Within DFT (PBEsol), V5Se8 (100) [P-1] is found to have a work function φ of 5.1 eV.